First-principles data

PBEsol (partly with r2SCAN force constants) + T-matrix and Boltzmann transport predicts that zinc at an interstitial site (Zn<sub>i</sub>) in Si (charge +1, 1 unpaired electron, no free-carrier scattering, 1e20 defects/cm³) (remark: the same calculation in r2SCAN missed its lab check on dopants that give free carriers; leaves out scattering by the defect's spin or reorientation) has a phononic thermal conductivity k<sub>ph</sub> at 200 K of 95.1 W/(m K), a phononic thermal conductivity k<sub>ph</sub> at 400 K of 50.5 W/(m K) and a phononic thermal conductivity k<sub>ph</sub> at 600 K of 35.2 W/(m K).
harmonic transition-state theory on RPBE//rev-vdW-DF2 predicts that the reaction CH* → C* + H* on Ni/Si-terminated NiSi(111) has a base-10 logarithm of the forward reaction rate constant in s⁻¹ at 200 °C of -4.2, a base-10 logarithm of the forward reaction rate constant in s⁻¹ at 300 °C of -1.2 and a base-10 logarithm of the forward reaction rate constant in s⁻¹ at 400 °C of 1.0.
r2SCAN+rVV10 gives the reaction Mo(NMe2)3* + H2 → MoH(NMe2)2* + HNMe2 on O-Mo(NMe2)3* on amorphous SiO<sub>2</sub> (4.1 OH nm⁻²) formed from Mo(NMe2)4 and O-H* by HNMe2 elimination (1.45 nm² cell) (remark: a structure isn't fully relaxed; one patch of a glass that a learned potential made; the slab has a lower form) a final-state (FS) bond length of the new Mo–H bond of 1.70 angstrom.
harmonic transition-state theory on optB88-vdW//rev-vdW-DF2 gives the surface reaction HF(ads) → F(ads) + H(ads) on Co/Si-terminated CoSi(100) (remark: the same calculation in rev-vdW-DF2 missed its lab check on barriers) a base-10 logarithm of the forward reaction rate constant in s⁻¹ at 200 °C of 7.8, a base-10 logarithm of the forward reaction rate constant in s⁻¹ at 300 °C of 8.5, a base-10 logarithm of the forward reaction rate constant in s⁻¹ at 400 °C of 9.0, a log10(k<sub>rev</sub>/s⁻¹) at 300 °C, per site at unit coverages of -0.8 and a log10 of the reactive uptake coefficient per gas-surface collision at T = 300 °C of -3.4.
detailed balance with unit sticking on rev-vdW-DF2 gives AlF3 adsorbed on Al/Rh-terminated RhAl(110) (remark: this method missed its lab check on binding energies) a log10 of the thermal desorption rate constant k<sub>des</sub> in s⁻¹ at 200 °C of -3.9, a log10 of the thermal desorption rate constant k<sub>des</sub> in s⁻¹ at 300 °C of -0.4 and a log10 of the thermal desorption rate constant k<sub>des</sub> in s⁻¹ at 400 °C of 2.1.
RPBE gives Ru at the Σ11 (113)[1-10] symmetric tilt grain boundary in fcc Cu (one solute atom per 0.85 nm²) (remark: only its sign in r2SCAN was checked against measurements) a ΔW<sub>sep</sub> per solute atom (Rice-Wang), as-cleaved solute site, negative for embrittlement of 0.83 eV.
ωB97M-V//ωB97X-D3(BJ) gives gaseous Ru(EtCp)Et(CO) (name: carbonyl(ethyl)(ethylcyclopentadienyl)ruthenium) a Ru 4d contribution to the orbital occupied by the extra electron in the rearranged anion of 59 %, a C 2p contribution to the orbital occupied by the extra electron in the rearranged anion of 31 % and an rms radius of the added electron's orbital after rearrangement of the anion of 1.8 angstrom.
r²SCAN predicts that wurtzite AlN with Mg on 16.7% of the cation sites and Ge on 16.7% of the cation sites (stress-free, one quasi-random Al32Mg8Ge8N48 cell) (remark: the same calculation in r2SCAN+rVV10 missed its lab check) has a high-frequency relative permittivity ε<sub>∞</sub> perpendicular to c of 4.43 and an electronic dielectric constant along [0001] of 4.61.
RPBE//rev-vdW-DF2 gives dissociation of adsorbed AlClI into AlI* and Cl* on Al-terminated Al<sub>3</sub>Ta(110) (remark: this method puts whole depositions too far uphill; the surface itself rearranges) an energy change of the surface reaction, each species adsorbed on its own of 0.46 eV.
ωB97M-V//ωB97X-D3(BJ) predicts that gaseous IrOCl3 (name: trichlorooxoiridium) has a Cl 3p character of the orbital vacated on vertical ionization of 45 %, an Ir 5d character of the orbital vacated on vertical ionization of 44 %, an O 2p character of the orbital vacated on vertical ionization of 10 % and a root-mean-square orbital radius r<sub>rms</sub> of the electron removed by vertical ionization of 1.9 angstrom.
HSE06 on r2SCAN+rVV10 geometries predicts that antipolar orthorhombic (Pbca) HfO2 with Ti on 12.5% of the cation sites (stress-free, one quasi-random Hf28Ti4O64 cell) (remark: not checked against measurements) has a calculated energy gap (counting any defect levels) of 4.61 eV.
HSE06 on r2SCAN geometries gives an O atom (neighbours Ga at 1.81 Å (which has 4 O), Ga at 1.89 Å (4 O), In at 2.19 Å (6 O); 2.63 Å from the defect) at an O vacancy (charge +1; the missing O was bonded to 2 Ga and 1 Zn; nearest metals Ga at 1.8 Å, Ga at 1.8 Å, Zn at 2.2 Å, Ga at 3.2 Å and In at 3.4 Å) in amorphous InGaZnO4 of low density (5.24 g/cm³) (remark: a learned potential made the glass; this form is never the stable one in HSE06) a s-orbital spin population in the atom's PAW sphere of 0.006 electrons and a l = 1 projected spin population in the atom's PAW augmentation sphere of 0.048 electrons.
r2SCAN-D4//ωB97X-D3(BJ) gives the gas-phase formation of Rh(SiH3)Cl2 and HCl from RhCl3 and SiH4 by silylation (remark: not checked against measurements; a ground state's spin is unsure) a heat of reaction ΔH at 298 K of -88.6 kJ mol⁻¹.
rev-vdW-DF2 predicts that SiN(CH<sub>3</sub>)<sub>2</sub> on Si-terminated TaSi<sub>2</sub>(10-12) has a shortest Si-Si bond length at the adsorbate/surface interface of 2.50 angstrom, a shortest Si–Ta bond length between adsorbate and surface of 2.54 angstrom, a r(C–N) within the adsorbate of 1.46 angstrom and a r(N–Si) within the adsorbate of 1.71 angstrom.
r2SCAN+rVV10 predicts that one Ne atom in amorphous hydrogenated silicon nitride (SiN:H) with 20 atomic percent hydrogen (simulation cell Si<sub>44</sub>N<sub>62</sub>H<sub>26</sub>) (at one cell's bottleneck, in a ring of 6 Si and 6 N atoms, centred 1.66 Å from the nearest atom of the undisturbed glass, closest contact Ne to H 1.96 Å) (remark: not checked against measurements; the glass is a bond-switching model) has a bottleneck energy of the easiest permeation path through the glass, relative to the permeant in vacuum of 1.72 eV, a diffusion barrier (highest point on the lowest-barrier path through the glass, relative to the lowest-energy site) of 1.74 eV and a ΔE<sub>ZPE</sub> for the barrier to permeation of 0.04 eV.
r2SCAN+rVV10 gives HfO<sub>2</sub> + 3.12 at.% Al + 3.12 at.% Ta (cation basis), orthorhombic Pbca, antipolar (stress-free, one quasi-random Hf30AlTaO64 cell) a cell volume divided by the number of cation sites of 32.60 Å3.
PBE0-D3(BJ)//ωB97X-D3(BJ) predicts that the gas-phase dissociative ionization e⁻ + Si(O)HMe → SiHMe⁺ + O + 2 e⁻ (remark: not checked against measurements) has a 0 K thermochemical threshold energy of 14.51 eV.
r²SCAN gives aluminum-site rhenium (Re<sub>Al</sub>) in AlN (charge +2, 2 unpaired electrons) a minimum principal value of the onsite force-constant tensor Φ<sub>ii</sub> of the rhenium atom of 22.6 eV/Å², an on-site IFC of Re (intermediate axis) of 36.9 eV/Å² and a largest eigenvalue of the on-site force-constant matrix of Re of 36.9 eV/Å².
r2SCAN+rVV10//rev-vdW-DF2 predicts that SiH<sub>2</sub>I<sub>2</sub>* → SiH<sub>2</sub>I* + I* on Mo(321) (remark: the same calculation in rev-vdW-DF2 missed its lab check; it probably has a faster way to split; no saddle, as the path falls straight to the products; a reactant or product has no intact minimum; further bonds break past the saddle) has a maximum energy along the proposed reaction path, relative to the gas-phase reactant of -4.68 eV.
PBE0-D3(BJ)/SMD//B3LYP-D4 with no outer waters gives the reaction of [Ru(H<sub>2</sub>O)<sub>6</sub>]²⁺ with C<sub>6</sub>H<sub>5</sub>N<sub>3</sub> in water to give [Ru(C<sub>6</sub>H<sub>5</sub>N<sub>3</sub>)(H<sub>2</sub>O)<sub>5</sub>]²⁺ and H<sub>2</sub>O (ligand, in any protonation state: benzotriazole) (remark: the same calculation in ωB97M-V/SMD missed its lab check; the method's mean absolute error on like measurements is 8.8 log units) a lg K for complex formation at 25 °C of 9.8.
HSE06 on r2SCAN geometries predicts that a single interstitial Cu atom in a-SrTiO<sub>3</sub> (charge +2, mean over cells) (remark: not checked against measurements; a learned potential made the glass) has a migration barrier over 10 Å from the lowest-energy site of 2.21 eV.
r²SCAN predicts that Rh on Al's site at the top of the slip by 1/6[11-2] on (111) in Al in Fm-3m has a distance between rhodium and its closest atom, for Rh on the site nearest the fault plane of 2.638 angstrom, a d<sub>NN</sub>(Rh) far from the fault of 2.753 angstrom and a defect relaxation volume away from the fault, in the bulk-like region of -6.7 Å3.
ωB97X-D3(BJ) gives the transition state of the gas-phase ligand metathesis of GeCl<sub>4</sub> with AlI<sub>3</sub> yielding GeCl<sub>3</sub>I and AlClI<sub>2</sub> (singlet path) an imag. freq. (abs. value) of 64 cm^-1 and a Hirshfeld group charge Q of the atoms originating from the first reactant of 0.01 e.
ωB97M-V/C-PCM//B3LYP-D4 with no outer waters gives the aqueous equilibrium [Cu(C2H3N3)(H2O)5]²⁺ + C2H3N3 ⇌ [Cu(C2H3N3)2(H2O)3]²⁺ + 2 H2O (ligand, in any protonation state: 1,2,4-triazole) (remark: the same calculation in ωB97M-V/SMD missed its lab check) a lg K for complex formation at 25 °C of 2.1.
r²SCAN gives L12 AlZr<sub>3</sub> (remark: not checked against measurements) a S<sub>F</sub>, summed over both spins of 20.9 Å⁻², an average Fermi velocity of 4.16 ×10⁵ m/s and a g(E<sub>F</sub>), electronic density of states per atom at the Fermi level of 0.674 states/(eV atom).
r²SCAN gives shear displacement of 1/2[1-10] across the (111) slip plane in cubic AlSb in F-43m, no. 216 (in the shuffle set, with 2×10²⁰ free holes per cm³) (remark: not checked against measurements) an unstable stacking energy, atoms relaxed only perpendicular to the fault plane of 1001 mJ/m², a position of the unstable stacking fault as a fraction of the slip vector (normal relaxation only) of 0.5 and a maximum restoring stress, relaxation along the plane normal only of 7.88 GPa.
r²SCAN gives orthorhombic PtSi in Pnma, no. 62 (remark: not checked against measurements) an area-normalised bulk conductance in the ballistic limit ([100] direction, 300 K) of 0.456 ×10¹⁵ S/m².
r2SCAN+rVV10 predicts that vacancy-compensated Al-doped Pca2₁ Hf<sub>0.5</sub>Zr<sub>0.5</sub>O<sub>2</sub>, Al on 6.25% of cation sites and vacancies on 1.56% of O sites ((001) film at -1% biaxial strain, one quasi-random Hf15Zr15Al2O63 cell) has a CN_eff(O) of 3.3 and a d<sub>mean</sub>(O), bond length of 2.108 angstrom.
PBE0-D3(BJ)/SMD//B3LYP-D4 with no outer waters gives the reaction [Mn(H<sub>2</sub>O)<sub>6</sub>]²⁺ + C<sub>2</sub>H<sub>3</sub>O<sub>2</sub>⁻ ⇌ [Mn(C<sub>2</sub>H<sub>3</sub>O<sub>2</sub>)(H<sub>2</sub>O)<sub>4</sub>]⁺ + 2 H<sub>2</sub>O in aqueous solution (ligand, in any protonation state: acetate) (remark: the same calculation in ωB97M-V/SMD missed its lab check; the method's mean absolute error on like measurements is 8.8 log units) a lg K for complex formation at 25 °C of 6.7.
detailed balance with unit sticking on rev-vdW-DF2 predicts that O<sub>2</sub>/HfSi(210) (Si termination, lattice parameters b < c < a) (remark: this method missed its lab check on binding energies; some starts fell apart, so it may be short-lived) has a log10 of the thermal desorption rate constant k<sub>des</sub> in s⁻¹ at 200 °C of -13.8, a log10 of the thermal desorption rate constant k<sub>des</sub> in s⁻¹ at 300 °C of -8.6 and a log10 of the thermal desorption rate constant k<sub>des</sub> in s⁻¹ at 400 °C of -5.0.
HSE predicts that the •Ge≡Ge3 defect near the SiO<sub>2</sub>/Ge(001) interface (1.1 Å into the Ge from interface 2, total charge 0, reaction: Ge• + H2 → Ge-H + H) (remark: one path at one site in one model; not checked against measurements) has an activation energy of the forward reaction of 1.49 eV, a backward barrier of 0.03 eV and a total-energy change from initial to final state of 1.46 eV.
PBE0-D3(BJ)/SMD//B3LYP-D4 predicts that the aqueous oxidation of the Si-Si bond of SiH-Si at a corner of a ten-atom cage cut from silicon and capped with H, as on a (111) face (a cluster model of silicon) by HO2⁻ (3 further explicit waters, etchant at 1 mol/L, multistep oxidation) (remark: this method missed its lab check) has a Gibbs free energy of activation ΔG‡ at 25 °C for the greatest climb from the reactants or any previously reached minimum of 40.5 kJ mol⁻¹ and a log10 k (Eyring, per bond, k in s⁻¹, 25 °C, 1 M etchant) of 5.7.